[r2SCAN meta-GGA] MoC (Cmcm), at p = 8 GPa: near-Fermi-level density of states (DOS, window half-width ≈ 0.2 eV) = 0.458 states/eV per atom, average Fermi velocity = 6.222 10⁵ m/s
[PET-OMAD-S (machine-learned potential)] Sc2Se2Te (Immm): incompressibility = 42 GPa
[r2SCAN meta-GGA] Hg3Be3Se4Te2 (P3m1): formation enthalpy = -0.4 eV atom⁻¹
[MN15-L] SnGeC (F222): near-Fermi-level density of states (DOS, window half-width ≈ 0.4 eV) = 0.347 states/eV per atom
[r2SCAN meta-GGA] InGaTe2 (I4/mcm) (remark: doubtful: differences from other cells or methods may come from unequal k-meshes, smearings or other settings): lowest ω_opt(Γ) (< 0 if imaginary) = -56.90 cm-1
[DFT-LDA] Ge7Si9 (R3m) (remark: doubtful: it includes the strain energy of another functional's geometry): formation enthalpy = 0.0 eV atom⁻¹
[LAK] YNbGa (P4/nmm) (remark: doubtful: it includes the strain energy of another functional's geometry): formation enthalpy = -0.5 eV atom⁻¹
[DFT (PBEsol)] CsK2In2I5 (C2/m): mean atomic volume = 44 Å³/atom
[r2SCAN meta-GGA] CdBeSe2 (Cm): aggregate shear-wave velocity VS = 2.342 km s⁻¹, elastic Debye temperature θD = 276.6 K
[DFT (PBEsol)] LuRu2RhB2 (Cmmm): mean atomic volume = 13 Å³/atom
[r2SCAN meta-GGA] Mg3HgTe4 (P-43m): mean atomic volume = 34 Å³/atom
[optB86b-vdW] VPd (P4/mmm): resistivity–mean free path product in the basal plane = 6.935 10⁻¹⁶ Ω m², ρλ along the c-axis = 7.450 10⁻¹⁶ Ω m²
[SevenNet-l3i5 (machine-learned potential)] Ti5MoN6 (P-3m1): VRH shear modulus G = 95.18 GPa, Hill Young's modulus EH = 256.9 GPa, elastic constant C11 = 419.9 GPa, elastic constant C12 = 220.0 GPa, elastic constant C13 = 226.6 GPa, elastic constant C33 = 373.7 GPa
[DFT (PBEsol)] InGa2BAsP3 (Cm): mean atomic volume = 20 Å³/atom
[r2SCAN-L] CaHfNbIr2 (I-4m2): formation enthalpy = -0.7 eV atom⁻¹
[BLYP] TiPdAl5 (P4/mmm): near-Fermi-level density of states (DOS, window half-width ≈ 0.2 eV) = 0.498 states/eV per atom